With HSE06 on r²SCAN geometries, we obtain for an O atom (bonded to 3 In and 1 Zn at 2.12 to 2.35 Å) in indium zinc oxide (amorphous, 5 In per 1 Zn) (no defects, quench #3) (remark: such values missed their lab check; a learned potential made the glass) a ¹⁷O NMR quadrupolar coupling parameter C_Q of 3.13 MHz.
With r2SCAN, we obtain for an O atom (bonded to 2 Ga at 1.78 to 1.83 Å) in amorphous Ga2O3 (defect-free, quenched sample 7) (remark: such values missed their lab check; a learned potential made the glass) a ¹⁷O NMR quadrupolar coupling parameter C_Q of 4.99 MHz and a quadrupole asymmetry parameter η of 0.88.
With r2SCAN, we obtain for an O atom (bonded to 2 In and 1 Zn; 3.30 Å from the defect) at interstitial H (charge +1; as a hydroxyl; nearest metals In at 2.6 Å, Ga at 2.7 Å, In at 2.7 Å, In at 2.8 Å and In at 2.8 Å) in In-Ga-Zn oxide (amorphous, 3:1:1 metal atomic ratio) (remark: such values missed their lab check; a learned potential made the glass) a ¹⁷O NMR quadrupolar coupling parameter C_Q of 5.79 MHz and a quadrupole asymmetry parameter η of 0.53.
Calculations on an O atom (bonded to 4 Zn at 1.95 to 2.04 Å) in amorphous In-Ga-Zn oxide (In:Ga:Zn = 2:1:3) (defect-free, quenched sample 4) with HSE06 on r²SCAN geometries (remark: such values missed their lab check; a learned potential made the glass) yield a ¹⁷O NMR quadrupolar coupling parameter C_Q of 2.90 MHz.
With HSE06 on r²SCAN geometries, we obtain for an O atom (bonded to 1 In and 2 Ga at 1.85 to 2.11 Å) in amorphous In-Ga oxide (In:Ga = 1:2) (defect-free, quenched sample 4) (remark: such values missed their lab check; a learned potential made the glass) a ¹⁷O NMR quadrupolar coupling parameter C_Q of 5.56 MHz.
With HSE06 on r²SCAN geometries, we obtain for an O atom (bonded to 1 In, 1 Ga and 1 Zn; 3.28 Å from the defect) at an O vacancy (charge +2; the missing O was bonded to 2 Ga and 2 Zn; nearest metals Ga at 1.7 Å, Zn at 2.1 Å, Ga at 2.5 Å, Zn at 2.7 Å and Ga at 3.1 Å) in amorphous InGaZnO4 of low density (4.75 g/cm³) (remark: such values missed their lab check; a learned potential made the glass; includes a lasting rearrangement of the glass) a ¹⁷O NMR quadrupolar coupling parameter C_Q of 4.85 MHz.
With r2SCAN, we obtain for an O atom (bonded to 3 Ga; 2.87 Å from the defect) at an O vacancy holding one H (charge +1; as H on metal; the missing O was bonded to 3 Ga; nearest metals Ga at 1.6 Å, Ga at 2.0 Å, Ga at 3.0 Å, Ga at 3.1 Å and Zn at 3.3 Å) in amorphous Ga-Zn oxide (Ga:Zn = 5:1) (remark: such values missed their lab check; a learned potential made the glass; includes a lasting rearrangement of the glass) a ¹⁷O NMR quadrupolar coupling parameter C_Q of 5.93 MHz and a quadrupole asymmetry parameter η of 0.57.
Calculations on an O atom (bonded to 3 In and 1 Zn; 3.80 Å from the defect) at an O vacancy with one H 3.7 Å away (charge +1; as H on metal; the missing O was bonded to 3 In and 1 Zn; the metals nearest to the vacant site are Zn at 1.6 Å, In at 2.1 Å, In at 2.6 Å, Zn at 3.0 Å and In at 3.0 Å) in amorphous In-Ga-Zn oxide (In:Ga:Zn = 5:1:3) with r2SCAN (remark: such values missed their lab check; a learned potential made the glass) yield a ¹⁷O NMR quadrupolar coupling parameter C_Q of 2.56 MHz and a quadrupole asymmetry parameter η of 0.13.